DFT results

According to HSE06//r2SCAN+rVV10, the reaction 1/2 H2(g) → H(surface) on Si(110):H (one H atop each top-layer Si atom) at an added H coverage of 3.2 per nm² (1.25 nm² cell) (remark: r2SCAN+rVV10 missed its lab check on metals; a rebuilt layer, which a real surface needn't reach) has an average ΔE of reaction over the coverage range from zero to the present coverage of 0.09 eV and an incremental reaction energy, averaged from 1.6 per nm² up to this coverage of -0.02 eV.
According to rev-vdW-DF2//r2SCAN+rVV10, the reaction H(g) → H(surface) on initially clean W(110) after adsorption of 10.6 H atoms per nm² (0.85 nm² cell) (remark: r2SCAN+rVV10 missed its lab check) has an average ΔE of reaction over the coverage range from zero to the present coverage of -3.15 eV.
At the RPBE//r2SCAN+rVV10 level, the reaction OH(surface) + 1/2 Cl2(g) → Cl(surface) + 1/2 O2(g) + 1/2 H2(g) on hydroxylated m-HfO2(001) (7.6 bridging OH nm⁻²) after exchange of 7.6 OH nm⁻² for Cl (1.05 nm² cell) (remark: not checked against measurements) shows an average ΔE of reaction over the coverage range from zero to the present coverage of 1.74 eV.
According to r2SCAN+rVV10, the reaction HI(g) → I(surface) + 1/2 H2(g) on I-covered RuAl(110) at a coverage of 8.0 I atoms/nm², starting from the clean surface (1.00 nm² cell) (remark: this method missed its lab check; r2SCAN+rVV10's magnetism here may be an artefact) has an average ΔE of reaction over the coverage range from zero to the present coverage of -1.82 eV.
According to HSE06//r2SCAN+rVV10, the reaction HF(g) → F(surface) + 1/2 H2(g) on initially bare Ge(100), with buckled dimers (p(2×2)), after adsorbing 7.8 F per nm² (1.28 nm² cell) (remark: r2SCAN+rVV10 missed its lab check on metals; a rebuilt layer, which a real surface needn't reach) has an average ΔE of reaction over the coverage range from zero to the present coverage of -0.64 eV.
At the rev-vdW-DF2//r2SCAN+rVV10 level, the reaction OH(surface) + 1/2 Cl2(g) → Cl(surface) + 1/2 O2(g) + 1/2 H2(g) on MgO(111) (hydroxylated, initial bridging OH: 13.1 nm⁻², OH replaced by Cl: 1.1 nm⁻²) (0.92 nm² cell) (remark: not checked against measurements) shows an average ΔE of reaction over the coverage range from zero to the present coverage of 1.21 eV.
According to r2SCAN+rVV10, the reaction S(g) → S(surface) on initially clean Al(110) after adsorption of 1.1 S atoms per nm² (0.90 nm² cell) (remark: this method missed its lab check) has an average ΔE of reaction over the coverage range from zero to the present coverage of -5.06 eV.
At the RPBE//r2SCAN+rVV10 level, the reaction Cl(g) → Cl(surface) on initially clean Ag(111) after adsorption of 10.4 Cl atoms per nm² (0.86 nm² cell) (remark: r2SCAN+rVV10 missed its lab check; a rebuilt layer, which a real surface needn't reach) shows an average ΔE of reaction over the coverage range from zero to the present coverage of -2.23 eV.
At the RPA@PBEsol//r2SCAN+rVV10 level, the reaction HF(g) → HF(surface, split or whole) on β-Si3N4(0001) with 4.0 HF/nm² adsorbed on a surface initially bearing 6.0 F/nm² and 6.0 NH/nm² (1.50 nm² cell) (remark: not checked against measurements; a rebuilt layer, which a real surface needn't reach) shows an average ΔE of reaction over the coverage range from zero to the present coverage of -0.80 eV.
According to RPBE//r2SCAN+rVV10, the reaction HCl(g) → Cl(surface) + 1/2 H2(g) on initially bare Mo(110), after adsorbing 7.2 Cl per nm² (0.84 nm² cell) (remark: r2SCAN+rVV10 missed its lab check) has an average ΔE of reaction over the coverage range from zero to the present coverage of -1.47 eV.
At the RPBE//r2SCAN+rVV10 level, the reaction OH(surface) + 1/2 F2(g) → F(surface) + 1/2 O2(g) + 1/2 H2(g) on wurtzite ZnO(0001) hydroxylated with 5.6 bridging OH per nm², after substitution of 5.5 OH per nm² by F (1.08 nm² cell) (remark: not checked against measurements; the polar slab has an unscreened field) shows an average ΔE of reaction over the coverage range from zero to the present coverage of -0.76 eV.
According to HSE06//r2SCAN+rVV10, the reaction O(surface) + 1/2 S2(g) → S(surface) + 1/2 O2(g) on initially bare anatase TiO2(101), after replacing 7.8 O per nm² by S (1.16 nm² cell) (remark: not checked against measurements) has an average ΔE of reaction over the coverage range from zero to the present coverage of 2.21 eV.
At the HSE06//r2SCAN+rVV10 level, the reaction HF(g) → F(surface) + 1/2 H2(g) on initially bare Si0.5Ge0.5(100), with buckled dimers (p(2×2)), after adsorbing 8.2 F per nm² (1.23 nm² cell) (remark: r2SCAN+rVV10 missed its lab check on metals; a rebuilt layer, which a real surface needn't reach; one random arrangement of the alloy) shows an average ΔE of reaction over the coverage range from zero to the present coverage of -1.49 eV.
At the r2SCAN+rVV10 level, the reaction HBr(g) → Br(surface) + 1/2 H2(g) on initially clean Cu(111) after adsorption of 18.2 Br atoms per nm² (0.66 nm² cell) (remark: this method missed its lab check; a rebuilt layer, which a real surface needn't reach) shows an average ΔE of reaction over the coverage range from zero to the present coverage of -0.64 eV.
According to r2SCAN+rVV10, the reaction 1/2 H2(g) → H(surface) on initially bare Ir(100), after adsorbing 3.4 H per nm² (1.18 nm² cell) (remark: this method missed its lab check) has an average ΔE of reaction over the coverage range from zero to the present coverage of -0.82 eV and an incremental reaction energy, averaged from 0.9 per nm² up to this coverage of -0.83 eV.
According to rev-vdW-DF2//r2SCAN+rVV10, the reaction 1/2 O2(g) → O(surface) on initially clean Pt(111) after adsorption of 15.0 O atoms per nm² (0.80 nm² cell) (remark: r2SCAN+rVV10 missed its lab check; a rebuilt layer, which a real surface needn't reach; r2SCAN+rVV10's magnetism here may be an artefact) has an average ΔE of reaction over the coverage range from zero to the present coverage of -0.85 eV and an incremental reaction energy, averaged from 11.2 per nm² up to this coverage of -0.63 eV.
At the RPBE//r2SCAN+rVV10 level, the reaction I(g) → I(surface) on iodine-modified NiSi(010) (initially bare, 7.1 adsorbed I/nm², Pnma indexing with b as the smallest lattice constant) (1.13 nm² cell) (remark: not checked against measurements; a rebuilt layer, which a real surface needn't reach; the starting surface has a lower form) shows an average ΔE of reaction over the coverage range from zero to the present coverage of -1.87 eV.
At the RPBE//r2SCAN+rVV10 level, the reaction O(surface) + F2(g) → 2 F(surface) + 1/2 O2(g) on rearranged F-containing amorphous Al2O3 after replacement of 5.4 O/nm² with 2 F each (1.11 nm² cell) (remark: not checked against measurements; a rebuilt layer, which a real surface needn't reach; one patch of a glass that a learned potential made) shows an average ΔE of reaction over the coverage range from zero to the present coverage of -3.97 eV.
At the HSE06//r2SCAN+rVV10 level, the reaction HF(g) → HF(surface, split or whole) on rearranged form of amorphous SiO2 with F, after adsorbing 4.1 HF per nm² (1.45 nm² cell) (remark: not checked against measurements; a rebuilt layer, which a real surface needn't reach; one patch of a glass that a learned potential made) shows an average ΔE of reaction over the coverage range from zero to the present coverage of -0.59 eV and an incremental reaction energy, averaged from 2.8 per nm² up to this coverage of -0.53 eV.
According to RPBE//r2SCAN+rVV10, the reaction 1/2 Cl2(g) → Cl(surface) on Cl-covered GaAs(110) at a coverage of 4.4 Cl atoms/nm², starting from the clean surface (1.35 nm² cell) (remark: r2SCAN+rVV10 missed its lab check on metals; a rebuilt layer, which a real surface needn't reach) has an average ΔE of reaction over the coverage range from zero to the present coverage of -1.47 eV and an incremental reaction energy, averaged from 3.0 per nm² up to this coverage of -1.50 eV.
According to rev-vdW-DF2//r2SCAN+rVV10, the reaction HF(g) → HF(surface, split or whole) on HF/AlN(10-10) (6.5 molecules nm⁻² adsorbed on the clean surface) (0.93 nm² cell) (remark: not checked against measurements) has an average ΔE of reaction over the coverage range from zero to the present coverage of -3.42 eV and an incremental reaction energy, averaged from 4.3 per nm² up to this coverage of -3.18 eV.
According to rev-vdW-DF2//r2SCAN+rVV10, the reaction O(surface) + Br2(g) → 2 Br(surface) + 1/2 O2(g) on rearranged, initially bare β-Ga2O3(010) with 2.9 O/nm² each replaced by 2 Br (1.37 nm² cell) (remark: not checked against measurements; a rebuilt layer, which a real surface needn't reach) has an average ΔE of reaction over the coverage range from zero to the present coverage of -0.87 eV.
According to RPBE//r2SCAN+rVV10, the reaction O(g) → O(surface) on initially clean Ru(10-10) after adsorption of 26.2 O atoms per nm² (0.92 nm² cell) (remark: r2SCAN+rVV10 missed its lab check; a rebuilt layer, which a real surface needn't reach; r2SCAN+rVV10's magnetism here may be an artefact) has an average ΔE of reaction over the coverage range from zero to the present coverage of -4.15 eV.
At the HSE06//r2SCAN+rVV10 level, the reaction OH(surface) + 1/2 Br2(g) → Br(surface) + 1/2 O2(g) + 1/2 H2(g) on hydroxylated monoclinic ZrO2(-111), with 4.5 bridging OH per nm², after replacing 0.8 OH per nm² by Br (1.33 nm² cell) (remark: not checked against measurements) shows an average ΔE of reaction over the coverage range from zero to the present coverage of 1.32 eV.
At the rev-vdW-DF2//r2SCAN+rVV10 level, the reaction HCl(g) → Cl(surface) + 1/2 H2(g) on initially clean Ni(111) after adsorption of 4.8 Cl atoms per nm² (0.62 nm² cell) (remark: r2SCAN+rVV10 missed its lab check; its electronic state is in doubt) shows an average ΔE of reaction over the coverage range from zero to the present coverage of -1.33 eV.